Relaxed structures from a DFT study of Ru(acac)3 adsorbed on Al-terminated RuAl(100) precovered with 22.3 Ru per nm²

They can include metastable forms and reference structures, such as a clean host or a free molecule. Learned potentials proposed many of the starting structures, and made any amorphous part.

A slab (Al72C15H21O6Ru91, net moment 0.7 μB), relaxed in rev-vdW-DF2 with the first 72 atoms held:
205
Lattice="12.6974 0 0 0 12.6974 0 0 0 32.5" pbc="T T F"
Al 0 0 6
Al 4.233 0 6
Al 8.465 0 6
Al 2.116 2.116 6
Al 6.349 2.116 6
Al 10.581 2.116 6
Al 0 4.233 6
Al 4.233 4.233 6
Al 8.465 4.233 6
Al 2.116 6.349 6
Al 6.349 6.349 6
Al 10.581 6.349 6
Al 0 8.465 6
Al 4.233 8.465 6
Al 8.465 8.465 6
Al 2.116 10.581 6
Al 6.349 10.581 6
Al 10.581 10.581 6
Ru 2.116 0 7.496
Ru 6.349 0 7.496
Ru 10.581 0 7.496
Ru 0 2.116 7.496
Ru 4.233 2.116 7.496
Ru 8.465 2.116 7.496
Ru 2.116 4.233 7.496
Ru 6.349 4.233 7.496
Ru 10.581 4.233 7.496
Ru 0 6.349 7.496
Ru 4.233 6.349 7.496
Ru 8.465 6.349 7.496
Ru 2.116 8.465 7.496
Ru 6.349 8.465 7.496
Ru 10.581 8.465 7.496
Ru 0 10.581 7.496
Ru 4.233 10.581 7.496
Ru 8.465 10.581 7.496
Al 0 0 8.993
Al 4.233 0 8.993
Al 8.465 0 8.993
Al 2.116 2.116 8.993
Al 6.349 2.116 8.993
Al 10.581 2.116 8.993
Al 0 4.233 8.993
Al 4.233 4.233 8.993
Al 8.465 4.233 8.993
Al 2.116 6.349 8.993
Al 6.349 6.349 8.993
Al 10.581 6.349 8.993
Al 0 8.465 8.993
Al 4.233 8.465 8.993
Al 8.465 8.465 8.993
Al 2.116 10.581 8.993
Al 6.349 10.581 8.993
Al 10.581 10.581 8.993
Ru 2.116 0 10.489
Ru 6.349 0 10.489
Ru 10.581 0 10.489
Ru 0 2.116 10.489
Ru 4.233 2.116 10.489
Ru 8.465 2.116 10.489
Ru 2.116 4.233 10.489
Ru 6.349 4.233 10.489
Ru 10.581 4.233 10.489
Ru 0 6.349 10.489
Ru 4.233 6.349 10.489
Ru 8.465 6.349 10.489
Ru 2.116 8.465 10.489
Ru 6.349 8.465 10.489
Ru 10.581 8.465 10.489
Ru 0 10.581 10.489
Ru 4.233 10.581 10.489
Ru 8.465 10.581 10.489
Al 12.68 8.495 11.943
Al 6.324 10.55 11.94
Al 0.003 0.018 11.983
Al 4.212 0.018 11.95
Al 2.12 2.133 11.97
Al 6.372 2.129 11.961
Al 10.607 2.107 11.983
Al 0.012 4.219 11.964
Al 8.474 4.212 11.978
Al 4.263 4.253 11.974
Al 6.351 6.326 11.983
Al 10.559 6.324 11.951
Al 2.137 6.367 11.953
Al 8.437 8.419 11.952
Al 4.223 8.462 11.958
Al 2.089 10.623 11.96
Al 10.58 10.586 11.953
Al 8.487 12.688 11.952
Ru 12.689 6.374 13.41
Ru 10.535 8.436 13.438
Ru 8.428 10.511 13.425
Ru 6.35 12.668 13.408
Ru 2.107 0.06 13.533
Ru 8.514 2.078 13.505
Ru 4.263 2.153 13.471
Ru 10.608 4.205 13.512
Ru 2.166 4.275 13.486
Ru 8.457 6.29 13.528
Ru 4.252 6.358 13.531
Ru 6.318 8.418 13.5
Ru 2.074 8.534 13.453
Ru 4.185 10.609 13.452
Ru 12.662 10.62 13.513
Ru 10.599 12.687 13.516
Ru 0.041 2.132 13.551
Ru 6.388 4.216 13.555
Al 4.264 0.044 14.83
Al 6.391 2.025 14.827
Al 0.063 4.318 14.835
Al 2.078 6.452 14.795
Al 4.15 8.538 14.841
Al 12.617 8.479 14.823
Al 10.475 10.507 14.831
Al 6.304 10.552 14.808
Al 8.445 12.565 14.805
Al 2.239 2.236 14.928
Al 10.611 6.343 14.851
Al 8.41 8.37 14.907
Al 2.046 10.679 14.922
Al 0.004 0.04 14.989
Al 10.642 2.085 14.972
Al 8.559 4.145 14.959
Al 4.291 4.243 14.972
Al 6.363 6.299 14.999
Ru 6.342 12.582 16.444
Ru 8.409 1.752 16.499
Ru 2.07 4.606 16.548
Ru 0.015 6.458 16.491
Ru 10.476 8.38 16.529
Ru 1.945 8.541 16.474
Ru 6.105 8.58 16.533
Ru 8.307 10.42 16.486
Ru 12.386 10.463 16.533
Ru 4.195 10.697 16.459
Ru 2.39 0.285 16.637
Ru 4.504 1.994 16.593
Ru 0.305 2.443 16.614
Ru 6.575 3.846 16.637
Ru 10.863 4.416 16.598
Ru 8.716 6.195 16.638
Ru 3.976 6.644 16.591
Ru 10.356 12.366 16.594
Ru 12.687 0.088 17.499
Ru 10.727 2.006 17.513
Ru 6.287 6.235 17.521
Ru 4.36 4.377 17.576
Ru 1.926 10.778 17.644
Ru 8.772 3.875 17.777
Ru 2.422 2.49 17.951
Ru 8.281 8.335 17.962
Ru 3.973 8.691 18.028
Ru 6.192 10.585 18.042
Ru 0.176 4.498 18.134
Ru 12.588 8.488 18.084
Ru 8.316 12.443 18.081
Ru 6.567 1.708 18.242
Ru 10.801 6.479 18.197
Ru 1.983 6.665 18.179
Ru 10.325 10.26 18.206
Ru 4.478 12.61 18.17
H 0.997 6.168 19.913
O 7.755 8.523 20.012
O 5.952 10.862 20.024
H 6.871 6.047 20.093
O 11.065 7.035 20.114
Ru 7.987 10.568 20.084
C 5.167 12.029 20.145
O 8.207 12.665 20.077
C 7.223 0.955 20.211
C 12.194 7.771 20.164
C 12.265 9.218 20.202
O 9.942 9.771 20.157
C 11.218 10.237 20.212
C 5.82 0.627 20.257
H 8.626 5.982 20.32
H 0.542 9.608 20.509
C 0.728 7.026 20.633
H 12.448 11.965 20.562
H 10.692 12.284 20.624
H 5.202 1.386 20.745
H 8.704 2.446 20.684
H 3.449 10.864 20.722
C 7.684 6.288 20.808
H 1.59 7.681 20.808
C 11.476 11.558 20.879
H 7.027 2.946 21.039
H 3.282 12.611 21.039
C 7.73 2.1 21.06
C 7.702 7.753 21.069
C 3.984 11.765 21.056
H 0.507 6.462 21.556
H 7.546 5.712 21.731
H 11.488 11.427 21.977
H 7.851 1.763 22.106
O 7.853 10.63 22.109
H 4.334 11.612 22.094
C 7.623 8.249 22.374
C 7.663 9.582 22.825
H 7.508 7.491 23.147
C 7.462 9.868 24.291
H 6.484 10.355 24.432
H 8.229 10.572 24.64
H 7.492 8.957 24.899

A slab (Al72C15H21O6Ru91, net moment 2.7 μB), relaxed in rev-vdW-DF2 with the first 72 atoms held:
205
Lattice="12.6974 0 0 0 12.6974 0 0 0 32.5" pbc="T T F"
Al 0 0 6
Al 4.233 0 6
Al 8.465 0 6
Al 2.116 2.116 6
Al 6.349 2.116 6
Al 10.581 2.116 6
Al 0 4.233 6
Al 4.233 4.233 6
Al 8.465 4.233 6
Al 2.116 6.349 6
Al 6.349 6.349 6
Al 10.581 6.349 6
Al 0 8.465 6
Al 4.233 8.465 6
Al 8.465 8.465 6
Al 2.116 10.581 6
Al 6.349 10.581 6
Al 10.581 10.581 6
Ru 2.116 0 7.496
Ru 6.349 0 7.496
Ru 10.581 0 7.496
Ru 0 2.116 7.496
Ru 4.233 2.116 7.496
Ru 8.465 2.116 7.496
Ru 2.116 4.233 7.496
Ru 6.349 4.233 7.496
Ru 10.581 4.233 7.496
Ru 0 6.349 7.496
Ru 4.233 6.349 7.496
Ru 8.465 6.349 7.496
Ru 2.116 8.465 7.496
Ru 6.349 8.465 7.496
Ru 10.581 8.465 7.496
Ru 0 10.581 7.496
Ru 4.233 10.581 7.496
Ru 8.465 10.581 7.496
Al 0 0 8.993
Al 4.233 0 8.993
Al 8.465 0 8.993
Al 2.116 2.116 8.993
Al 6.349 2.116 8.993
Al 10.581 2.116 8.993
Al 0 4.233 8.993
Al 4.233 4.233 8.993
Al 8.465 4.233 8.993
Al 2.116 6.349 8.993
Al 6.349 6.349 8.993
Al 10.581 6.349 8.993
Al 0 8.465 8.993
Al 4.233 8.465 8.993
Al 8.465 8.465 8.993
Al 2.116 10.581 8.993
Al 6.349 10.581 8.993
Al 10.581 10.581 8.993
Ru 2.116 0 10.489
Ru 6.349 0 10.489
Ru 10.581 0 10.489
Ru 0 2.116 10.489
Ru 4.233 2.116 10.489
Ru 8.465 2.116 10.489
Ru 2.116 4.233 10.489
Ru 6.349 4.233 10.489
Ru 10.581 4.233 10.489
Ru 0 6.349 10.489
Ru 4.233 6.349 10.489
Ru 8.465 6.349 10.489
Ru 2.116 8.465 10.489
Ru 6.349 8.465 10.489
Ru 10.581 8.465 10.489
Ru 0 10.581 10.489
Ru 4.233 10.581 10.489
Ru 8.465 10.581 10.489
Al 4.207 0.024 11.947
Al 10.563 6.326 11.949
Al 2.134 6.363 11.95
Al 12.675 8.494 11.94
Al 6.331 10.548 11.937
Al 0.003 0.02 11.988
Al 2.121 2.132 11.977
Al 6.369 2.132 11.96
Al 10.609 2.102 11.982
Al 0.013 4.22 11.963
Al 4.261 4.244 11.979
Al 8.472 4.214 11.975
Al 6.352 6.323 11.983
Al 8.439 8.424 11.954
Al 4.225 8.46 11.952
Al 2.086 10.626 11.955
Al 10.579 10.589 11.958
Al 8.495 12.688 11.955
Ru 12.688 6.375 13.414
Ru 10.541 8.436 13.441
Ru 2.067 8.533 13.435
Ru 8.431 10.512 13.441
Ru 4.184 10.612 13.438
Ru 6.351 12.672 13.393
Ru 2.108 0.056 13.542
Ru 4.265 2.144 13.496
Ru 8.523 2.091 13.511
Ru 10.604 4.206 13.501
Ru 2.153 4.272 13.486
Ru 8.465 6.291 13.519
Ru 4.248 6.355 13.515
Ru 6.318 8.42 13.502
Ru 12.67 10.621 13.516
Ru 10.601 12.689 13.533
Ru 0.03 2.137 13.554
Ru 6.398 4.205 13.562
Al 4.283 0.012 14.831
Al 6.424 2.005 14.828
Al 0.037 4.322 14.847
Al 2.077 6.455 14.797
Al 4.12 8.538 14.806
Al 12.627 8.483 14.83
Al 10.501 10.496 14.84
Al 6.285 10.576 14.793
Al 8.427 12.595 14.8
Al 2.208 2.239 14.931
Al 4.276 4.254 14.949
Al 10.614 6.331 14.852
Al 8.425 8.35 14.912
Al 2.066 10.666 14.928
Al 0.009 0.051 14.995
Al 10.638 2.11 14.987
Al 8.587 4.158 14.982
Al 6.366 6.285 14.974
Ru 6.042 8.566 16.437
Ru 8.328 10.453 16.415
Ru 2.04 4.58 16.525
Ru 0.009 6.467 16.492
Ru 10.522 8.361 16.542
Ru 1.986 8.577 16.47
Ru 4.223 10.679 16.51
Ru 6.363 12.549 16.505
Ru 2.368 0.245 16.598
Ru 8.395 1.695 16.603
Ru 4.527 1.961 16.556
Ru 0.265 2.484 16.638
Ru 6.589 3.853 16.611
Ru 3.986 6.627 16.551
Ru 12.432 10.461 16.557
Ru 10.36 12.406 16.554
Ru 10.874 4.444 16.678
Ru 8.746 6.209 16.654
Ru 12.678 0.102 17.523
Ru 10.701 2.013 17.536
Ru 4.369 4.343 17.519
Ru 6.308 6.248 17.483
Ru 1.971 10.785 17.736
Ru 8.734 3.854 17.823
Ru 2.461 2.445 17.862
Ru 8.171 8.38 17.873
Ru 12.671 8.474 18.039
Ru 4.021 8.666 18.041
Ru 10.312 10.377 18.058
Ru 6.289 10.454 18.056
Ru 4.395 12.678 18.126
Ru 6.454 1.776 18.179
Ru 0.189 4.614 18.234
Ru 1.986 6.621 18.152
Ru 8.373 12.274 18.184
Ru 10.879 6.526 18.327
O 7.629 8.594 19.821
Ru 9.634 8.247 20.025
C 6.861 9.753 20.012
O 9.892 10.366 19.999
C 0.008 8.101 20.123
C 8.92 11.367 20.128
O 0.398 4.976 20.153
C 1.415 5.863 20.24
O 9.324 6.242 20.193
C 1.24 7.287 20.19
O 11.516 7.377 20.224
C 7.515 11.041 20.158
H 8.745 3.753 20.451
H 2.936 4.346 20.474
H 5.108 8.594 20.509
H 2.093 7.848 20.585
H 10.397 0.152 20.655
H 6.899 11.792 20.659
H 10.48 3.852 20.814
H 3.507 5.997 20.844
H 0.998 9.884 20.818
H 11.921 10.027 20.785
C 2.652 5.311 20.918
C 5.687 9.444 20.917
H 8.717 0.634 21.02
C 0.055 9.345 20.991
H 5.019 10.311 21.01
C 9.423 12.487 21.015
C 9.48 4.118 21.197
C 9.387 5.607 21.323
H 6.051 9.151 21.92
H 2.419 5.146 21.986
H 9.542 12.114 22.048
O 9.475 8.539 22.053
H 0.007 9.046 22.055
H 9.314 3.608 22.155
C 9.37 6.204 22.589
C 9.386 7.576 22.894
H 9.35 5.521 23.437
C 9.317 8.017 24.333
H 8.455 8.687 24.468
H 10.218 8.599 24.58
H 9.23 7.172 25.025

A slab (Al72C15H21O6Ru91, net moment 3.5 μB), relaxed in rev-vdW-DF2 with the first 72 atoms held:
205
Lattice="12.6974 0 0 0 12.6974 0 0 0 32.5" pbc="T T F"
Al 0 0 6
Al 4.233 0 6
Al 8.465 0 6
Al 2.116 2.116 6
Al 6.349 2.116 6
Al 10.581 2.116 6
Al 0 4.233 6
Al 4.233 4.233 6
Al 8.465 4.233 6
Al 2.116 6.349 6
Al 6.349 6.349 6
Al 10.581 6.349 6
Al 0 8.465 6
Al 4.233 8.465 6
Al 8.465 8.465 6
Al 2.116 10.581 6
Al 6.349 10.581 6
Al 10.581 10.581 6
Ru 2.116 0 7.496
Ru 6.349 0 7.496
Ru 10.581 0 7.496
Ru 0 2.116 7.496
Ru 4.233 2.116 7.496
Ru 8.465 2.116 7.496
Ru 2.116 4.233 7.496
Ru 6.349 4.233 7.496
Ru 10.581 4.233 7.496
Ru 0 6.349 7.496
Ru 4.233 6.349 7.496
Ru 8.465 6.349 7.496
Ru 2.116 8.465 7.496
Ru 6.349 8.465 7.496
Ru 10.581 8.465 7.496
Ru 0 10.581 7.496
Ru 4.233 10.581 7.496
Ru 8.465 10.581 7.496
Al 0 0 8.993
Al 4.233 0 8.993
Al 8.465 0 8.993
Al 2.116 2.116 8.993
Al 6.349 2.116 8.993
Al 10.581 2.116 8.993
Al 0 4.233 8.993
Al 4.233 4.233 8.993
Al 8.465 4.233 8.993
Al 2.116 6.349 8.993
Al 6.349 6.349 8.993
Al 10.581 6.349 8.993
Al 0 8.465 8.993
Al 4.233 8.465 8.993
Al 8.465 8.465 8.993
Al 2.116 10.581 8.993
Al 6.349 10.581 8.993
Al 10.581 10.581 8.993
Ru 2.116 0 10.489
Ru 6.349 0 10.489
Ru 10.581 0 10.489
Ru 0 2.116 10.489
Ru 4.233 2.116 10.489
Ru 8.465 2.116 10.489
Ru 2.116 4.233 10.489
Ru 6.349 4.233 10.489
Ru 10.581 4.233 10.489
Ru 0 6.349 10.489
Ru 4.233 6.349 10.489
Ru 8.465 6.349 10.489
Ru 2.116 8.465 10.489
Ru 6.349 8.465 10.489
Ru 10.581 8.465 10.489
Ru 0 10.581 10.489
Ru 4.233 10.581 10.489
Ru 8.465 10.581 10.489
Al 12.678 8.493 11.945
Al 6.328 10.554 11.942
Al 0.006 0.015 11.986
Al 4.212 0.021 11.955
Al 2.123 2.128 11.974
Al 6.368 2.129 11.962
Al 10.611 2.102 11.976
Al 0.012 4.22 11.962
Al 4.265 4.245 11.974
Al 8.471 4.213 11.973
Al 6.348 6.325 11.976
Al 10.561 6.327 11.951
Al 2.131 6.37 11.951
Al 8.439 8.427 11.953
Al 4.22 8.463 11.954
Al 2.088 10.624 11.963
Al 10.579 10.587 11.958
Al 8.489 12.684 11.953
Ru 12.687 6.38 13.419
Ru 10.536 8.445 13.445
Ru 8.435 10.522 13.44
Ru 6.361 12.674 13.41
Ru 2.105 0.058 13.549
Ru 8.526 2.074 13.499
Ru 4.266 2.15 13.496
Ru 10.608 4.198 13.489
Ru 2.16 4.271 13.469
Ru 8.449 6.294 13.51
Ru 4.248 6.356 13.515
Ru 6.313 8.422 13.491
Ru 2.071 8.533 13.453
Ru 4.185 10.609 13.452
Ru 12.664 10.62 13.515
Ru 10.603 12.687 13.526
Ru 0.03 2.119 13.551
Ru 6.389 4.214 13.553
Al 4.285 0.021 14.824
Al 6.436 2.024 14.83
Al 0.058 4.302 14.822
Al 10.586 6.338 14.836
Al 2.084 6.435 14.798
Al 4.148 8.532 14.829
Al 12.613 8.499 14.84
Al 6.299 10.56 14.804
Al 8.458 12.588 14.831
Al 2.206 2.249 14.922
Al 8.577 4.135 14.934
Al 8.405 8.374 14.892
Al 10.497 10.519 14.856
Al 2.047 10.678 14.935
Al 12.688 0.022 15.014
Al 10.637 2.08 14.987
Al 4.268 4.264 14.963
Al 6.353 6.305 14.986
Ru 12.69 6.438 16.429
Ru 2.004 8.553 16.442
Ru 4.534 1.987 16.546
Ru 10.821 4.372 16.535
Ru 2.048 4.563 16.54
Ru 10.46 8.382 16.532
Ru 6.095 8.559 16.51
Ru 8.327 10.453 16.465
Ru 4.248 10.687 16.491
Ru 6.38 12.576 16.489
Ru 2.385 0.277 16.595
Ru 8.428 1.723 16.608
Ru 0.266 2.486 16.646
Ru 6.629 3.902 16.607
Ru 8.652 6.153 16.612
Ru 3.998 6.622 16.573
Ru 12.351 10.409 16.637
Ru 10.321 12.331 16.691
Ru 0.003 0.087 17.509
Ru 4.383 4.339 17.546
Ru 6.281 6.238 17.544
Ru 10.732 1.983 17.558
Ru 1.951 10.8 17.644
Ru 2.458 2.45 17.886
Ru 8.761 3.891 17.899
Ru 8.218 8.338 17.882
Ru 4.006 8.687 18.032
Ru 4.419 0.006 18.124
Ru 10.732 6.385 18.103
Ru 1.94 6.64 18.099
Ru 12.66 8.371 18.054
Ru 6.251 10.555 18.084
Ru 6.469 1.838 18.15
Ru 0.061 4.647 18.24
Ru 8.253 12.312 18.216
Ru 10.148 10.222 18.296
O 0.576 8.247 20.001
C 8.165 8.746 19.968
C 6.978 9.631 20.031
O 11.071 6.406 20.073
C 1.393 7.111 20.111
Ru 11.249 8.555 20.137
O 9.374 9.424 20.13
O 7.973 11.884 20.13
C 12.076 5.446 20.204
C 0.774 5.797 20.233
C 6.897 11.064 20.182
O 11.567 10.551 20.282
H 6.085 9.101 20.38
H 12.281 0.304 20.542
H 5.401 12.61 20.471
H 8.858 6.789 20.633
H 10.52 0.317 20.725
H 10.636 3.91 20.672
H 1.413 5.05 20.714
H 7.09 7.006 20.659
H 3.084 8.327 20.665
C 8.053 7.505 20.838
C 5.722 11.652 20.935
H 12.326 3.442 20.995
C 11.607 4.273 21.038
H 3.313 6.577 20.968
C 2.586 7.401 21
H 4.863 10.969 20.969
C 11.46 0.008 21.215
C 11.448 11.217 21.387
H 8.113 7.803 21.902
H 2.253 7.549 22.045
H 6.038 11.891 21.967
H 11.495 4.591 22.09
H 11.552 0.532 22.174
O 11.229 8.298 22.18
C 11.325 10.65 22.662
C 11.246 9.286 22.998
H 11.29 11.353 23.493
C 11.158 8.887 24.449
H 10.233 8.313 24.613
H 11.998 8.22 24.694
H 11.173 9.752 25.121

A slab (Al72C15H21O6Ru91, net moment 3.5 μB), relaxed in rev-vdW-DF2 with the first 72 atoms held:
205
Lattice="12.6974 0 0 0 12.6974 0 0 0 32.5" pbc="T T F"
Al 0 0 6
Al 4.233 0 6
Al 8.465 0 6
Al 2.116 2.116 6
Al 6.349 2.116 6
Al 10.581 2.116 6
Al 0 4.233 6
Al 4.233 4.233 6
Al 8.465 4.233 6
Al 2.116 6.349 6
Al 6.349 6.349 6
Al 10.581 6.349 6
Al 0 8.465 6
Al 4.233 8.465 6
Al 8.465 8.465 6
Al 2.116 10.581 6
Al 6.349 10.581 6
Al 10.581 10.581 6
Ru 2.116 0 7.496
Ru 6.349 0 7.496
Ru 10.581 0 7.496
Ru 0 2.116 7.496
Ru 4.233 2.116 7.496
Ru 8.465 2.116 7.496
Ru 2.116 4.233 7.496
Ru 6.349 4.233 7.496
Ru 10.581 4.233 7.496
Ru 0 6.349 7.496
Ru 4.233 6.349 7.496
Ru 8.465 6.349 7.496
Ru 2.116 8.465 7.496
Ru 6.349 8.465 7.496
Ru 10.581 8.465 7.496
Ru 0 10.581 7.496
Ru 4.233 10.581 7.496
Ru 8.465 10.581 7.496
Al 0 0 8.993
Al 4.233 0 8.993
Al 8.465 0 8.993
Al 2.116 2.116 8.993
Al 6.349 2.116 8.993
Al 10.581 2.116 8.993
Al 0 4.233 8.993
Al 4.233 4.233 8.993
Al 8.465 4.233 8.993
Al 2.116 6.349 8.993
Al 6.349 6.349 8.993
Al 10.581 6.349 8.993
Al 0 8.465 8.993
Al 4.233 8.465 8.993
Al 8.465 8.465 8.993
Al 2.116 10.581 8.993
Al 6.349 10.581 8.993
Al 10.581 10.581 8.993
Ru 2.116 0 10.489
Ru 6.349 0 10.489
Ru 10.581 0 10.489
Ru 0 2.116 10.489
Ru 4.233 2.116 10.489
Ru 8.465 2.116 10.489
Ru 2.116 4.233 10.489
Ru 6.349 4.233 10.489
Ru 10.581 4.233 10.489
Ru 0 6.349 10.489
Ru 4.233 6.349 10.489
Ru 8.465 6.349 10.489
Ru 2.116 8.465 10.489
Ru 6.349 8.465 10.489
Ru 10.581 8.465 10.489
Ru 0 10.581 10.489
Ru 4.233 10.581 10.489
Ru 8.465 10.581 10.489
Al 6.369 2.144 11.942
Al 0.019 4.204 11.945
Al 4.208 0.013 11.953
Al 2.119 2.11 11.958
Al 10.609 2.074 11.963
Al 8.477 4.234 11.954
Al 4.258 4.27 11.953
Al 10.566 6.327 11.951
Al 2.136 6.37 11.951
Al 6.349 6.372 11.976
Al 4.226 8.485 11.973
Al 8.433 8.452 11.974
Al 12.685 8.477 11.962
Al 2.086 10.595 11.976
Al 6.329 10.568 11.962
Al 10.575 10.57 11.974
Al 8.485 12.676 11.955
Al 12.691 12.682 11.986
Ru 6.337 0.024 13.41
Ru 4.263 2.175 13.44
Ru 2.161 4.253 13.445
Ru 0.01 6.318 13.419
Ru 2.094 0.01 13.526
Ru 0.033 2.078 13.515
Ru 8.513 2.088 13.452
Ru 10.627 4.164 13.453
Ru 6.384 4.276 13.491
Ru 8.449 6.341 13.516
Ru 4.249 6.403 13.51
Ru 10.537 8.426 13.469
Ru 2.089 8.5 13.489
Ru 8.431 10.547 13.497
Ru 4.171 10.624 13.499
Ru 10.592 12.64 13.549
Ru 6.308 8.483 13.553
Ru 12.667 10.578 13.551
Al 4.239 0.11 14.831
Al 6.399 2.137 14.804
Al 0.084 4.198 14.84
Al 8.549 4.166 14.829
Al 10.613 6.262 14.798
Al 2.111 6.359 14.836
Al 12.639 8.395 14.822
Al 6.262 10.673 14.83
Al 8.412 12.677 14.824
Al 10.65 2.019 14.935
Al 2.2 2.178 14.856
Al 4.292 4.324 14.892
Al 4.12 8.562 14.934
Al 10.492 10.449 14.922
Al 6.344 6.392 14.986
Al 8.429 8.433 14.963
Al 2.061 10.617 14.987
Al 0.009 12.675 15.014
Ru 10.693 4.144 16.442
Ru 0.008 6.259 16.429
Ru 6.317 0.122 16.489
Ru 8.449 2.01 16.491
Ru 4.369 2.244 16.465
Ru 6.602 4.139 16.51
Ru 2.238 4.315 16.532
Ru 10.649 8.134 16.54
Ru 1.877 8.326 16.535
Ru 8.164 10.71 16.546
Ru 0.346 2.288 16.637
Ru 8.7 6.075 16.572
Ru 4.046 6.544 16.612
Ru 6.069 8.796 16.607
Ru 12.431 10.211 16.646
Ru 4.269 10.975 16.608
Ru 10.312 12.421 16.594
Ru 2.376 0.366 16.691
Ru 6.417 6.46 17.545
Ru 8.314 8.359 17.546
Ru 12.694 12.61 17.509
Ru 10.746 1.898 17.644
Ru 1.965 10.714 17.558
Ru 4.479 4.359 17.883
Ru 3.936 8.806 17.899
Ru 10.239 10.247 17.885
Ru 8.69 4.011 18.032
Ru 6.446 2.143 18.084
Ru 0.037 4.326 18.053
Ru 10.757 6.057 18.098
Ru 1.966 6.312 18.103
Ru 8.278 12.691 18.125
Ru 4.445 0.385 18.216
Ru 12.637 8.05 18.24
Ru 6.228 10.859 18.15
Ru 2.549 2.476 18.296
C 5.718 3.066 20.031
C 4.531 3.951 19.969
O 12.121 4.451 20.001
O 4.725 0.812 20.13
O 3.322 3.272 20.131
Ru 1.448 4.143 20.137
C 11.304 5.587 20.111
O 1.627 6.291 20.073
C 5.801 1.633 20.181
C 11.923 6.901 20.233
C 0.622 7.251 20.204
O 1.128 2.147 20.279
H 6.611 3.596 20.38
H 7.3 0.089 20.464
H 0.408 12.394 20.535
H 3.837 5.907 20.635
H 9.613 4.371 20.664
H 5.605 5.691 20.661
H 11.285 7.648 20.714
H 2.062 8.787 20.671
H 2.167 12.381 20.728
C 4.643 5.192 20.839
C 6.978 1.046 20.931
H 7.836 1.73 20.964
C 10.111 5.297 20.999
H 9.384 6.12 20.967
C 1.091 8.425 21.037
H 0.371 9.256 20.994
C 1.225 12.689 21.213
C 1.237 1.481 21.385
H 4.583 4.893 21.903
H 6.665 0.803 21.963
H 10.443 5.149 22.044
H 1.203 8.107 22.09
O 1.46 4.399 22.18
H 1.126 12.166 22.171
C 1.35 2.047 22.661
C 1.431 3.411 22.997
H 1.375 1.344 23.492
C 1.507 3.81 24.449
H 2.433 4.378 24.623
H 0.668 4.482 24.685
H 1.479 2.946 25.121
